Calculated properties

[PW6B95-D3(BJ)//ωB97X-D3(BJ)] entrance-channel complex of the gas-phase NbF2I3 + HI → NbFI4 + HF protolysis, singlet (remark: not checked against measurements): enthalpy relative to the separated reactants at 298 K = -13.3 kJ mol⁻¹
[DD-PBE0 on HSE06 geometries] monoclinic ZrO2 (#14), pair made of a silicon atom occupying a zirconium lattice site and a chlorine atom occupying an oxygen lattice site (Si_Zr–Cl_O), charge 0, spin 1/2, on the O site with 3 Zr at a mean 2.09 Å, about C1 symmetry, nucleus: Zr with 7 O at 2.05 to 2.32 Å, 5.65 Å from the atom with the most spin (remark: this charge is never the stable one): N↑ − N↓ in the atom's Voronoi cell = 0.008 electrons
[GGA-PBEsol] alpha-cristobalite SiO2 (101) surface carrying 4.9 × 10¹⁴ single silanols/cm², band of the symmetric Si-C stretch of CH3 bonded to Si (mixed with the symmetric Si-O stretch of O bonded to two Si; one mode per cell) at the reacting site before the step O-SiMe3* + AlMe2(OiPr) → O-AlMe(OiPr)* + SiMe4 (earlier: SiMe3(NMe2) binds at O-H and loses NMe2 as HNMe2), 1.6 nm² cell (remark: such values missed their lab check in r2SCAN+rVV10; less sure, as it couples to atoms that were held): harmonic vibrational frequency = 586 cm-1
[r2SCAN molecular dynamics] Br-terminated Si(100)-(2×1) (one Br per dimer atom), one impact of a neutral 75 eV Ar atom, incident along the normal, aimed at a point 0.1 Å from the highest atom, which is Br, on a line that passes 0.10 Å from Br 2.1 Å above the top and 0.70 Å from Si at the top, slab at 0 K, at the moment of the greatest force on the projectile (remark: one trajectory, not a mean): instantaneous force on the projectile = 196.1 eV/Å, internuclear distance between the projectile and the closest Br atom = 1.24 angstrom, kinetic energy E_kin of the bombarding particle = 7.77 eV
[HSE06] an As dangling bond (backed by two Ga and one In) with added H near the interface of Al2O3 on In0.5Ga0.5As(110), 0.6 Å into the In0.5Ga0.5As from interface 1, the upper (110) face of In0.5Ga0.5As against Al2O3 (remark: one site in one model; one charge is only metastable; a lower structure may be missing; the carrier is trapped on other atoms nearby; this method missed its lab check): Et − Ev (+1/0), In0.5Ga0.5As = -0.06 eV
[r2SCAN+rVV10 on r2SCAN geometries] tungsten (110) after deposition of 14.2 O per nm² onto the bare surface, one impact of a neutral 15 eV Ar atom, incident along the normal, on a line that passes 1.43 Å from O 1.2 Å above the top and 1.75 Å from O 1.2 Å above the top, slab at 0 K, at the moment of the greatest force on the projectile (remark: not checked against measurements; one trajectory, not a mean): potential energy relative to the slab at rest and the projectile at infinity = 11.40 eV
[optB88-vdW on rev-vdW-DF2 geometries] pristine (111) facet of Ir, ordered monolayer of the carboxylic acid C13H26O2 (R-COOH → RCOO* + ½ H2, R = dodecyl), 3.93 molecules per nm², 1 per cell (remark: not checked against measurements; noisy by about 0.05 eV): work function of the bare surface = 5.77 eV
[LAK with a full core hole on r2SCAN geometries] amorphous gallium zinc oxide with an atomic Ga:Zn ratio of 1:5, O atom (neighbours Zn at 1.93 Å (which has 4 O), Zn at 1.97 Å (4 O), Zn at 1.99 Å (4 O), Zn at 2.02 Å (5 O)), defect-free, quenched sample 7, rearranged to a lower form, 1 eV broadening, energy scale calibrated to ZnO's measured peak (remark: not checked against measurements; a learned potential made the glass): O K-edge XAS peak cross-section (1st of 4 peaks) = 0.91 Mb, O K-edge XAS intensity at the top of peak 2 of 4 (as a cross section) = 0.95 Mb, O K-edge XANES peak cross-section (peak 3 of 4) = 0.43 Mb, absolute height of the 4th of 4 oxygen K-edge XAS peaks = 0.40 Mb
[harmonic transition-state theory on RPBE//rev-vdW-DF2] reaction Ru(dmpd)2* + O* → Ru(CH3C(CH)CHC(CH2)CH3)(dmpd)* + OH* on Ru(0001), dmpd: 2,4-dimethylpentadienyl (remark: a lower path, on which other bonds change too, may exist; the barrier may be far too high, as the path may not begin at the reactant's lowest pose): log10 of the forward rate constant in site⁻¹ s⁻¹ at 300 °C and unit coverages = 0.2
[optB86b-vdW on r2SCAN geometries] niobium carbide (NbC) (#225), palladium atom occupying a carbon lattice site (Pd_C) (remark: not checked against measurements): solution energy of Pd relative to bulk Pd and diamond = 3.09 eV
[HSE06] oxygen vacancy in 1:4:1 amorphous In-Ga-Zn oxide (In:Ga:Zn cation ratio) (remark: a learned potential made the glass; not checked against measurements): standard deviation across sites of the minimum activation energy for a single vacancy jump, in the +2 charge state = 0.26 eV
[harmonic transition-state theory on RPBE//rev-vdW-DF2] reaction Ti(CH3)2Cp2* → Ti(CH3)Cp2* + CH3* on Si-terminated C54-TiSi2(111) precovered with 13.2 H per nm², 1.82 nm² cell (remark: the layer has a lower arrangement that the search missed; the surface itself rearranges; counts from the reactant's rearranged layer; the top may be too high, as its layer is in a higher form than the reactant's; the search may have missed a lower arrangement of the layer; may include a further rebuilding of the surface; any barrier to entering the layer is left out; only an estimate, as no saddle converged; may be too fast, as any rise to the separated fragments isn't counted): log10 of the reactive sticking coefficient at 300 °C, neglecting site blocking by the layer = -16.1
[ωB97M-V/SMD//B3LYP-D4] wet-etch reaction in which HF in water breaks the Si-Si bond of silicon modeled as a Si(SiH3)(OH)2-SiH3 cluster, no further explicit waters, etchant at 1 mol/L, direct path with no adduct (remark: this method missed its lab check): relative electronic energy of the pre-reactive complex (separated reactants set to zero) = -29.0 kJ mol⁻¹, electronic energy of the transition state relative to the separated reactants (Si-F forms, Si-Si breaks and H transfer) = 123.0 kJ/mol, electronic energy change from the isolated reactants to the product complex = -168.1 kJ mol⁻¹
[G0W0@ωB97X-D3(BJ)//ωB97X-D3(BJ)] gaseous AcOH, name: acetic acid: electron binding energy of occupied level 7, numbered downward from the highest with degenerate levels taken together = 16.8 eV, electron binding energy of occupied level 8, numbered downward from the highest with degenerate levels taken together = 17.2 eV
[LAK + defect scattering theory] intermetallic Al4Ca (#139), C_Ca-derived rearranged defect (remark: not checked against measurements; a host atom left its site as it relaxed; may depend on the cell's size): average residual resistivity per at.% over crystal directions, dilute limit = 88.1 μΩ cm per at.%
[HSE06-D3(BJ)//r2SCAN+rVV10] GaN(10-10) surface passivated with one fluorine atom on every top-layer gallium and one hydrogen atom on every top-layer nitrogen, etch step *Ga + *NH + HF(g) + HF(g) → *Ga-F + *NH-H + HF(g) (HF splitting its H-F bond over Ga and NH, with a second HF as the proton's relay), 0.99 nm² cell: theoretical thin-slab bandgap (before the etch step, surface states included) = 3.85 eV, highest occupied level of the slab relative to the vacuum level before reaction = -8.71 eV, LUMO level of the slab before the etch step (E_vac = 0) = -4.86 eV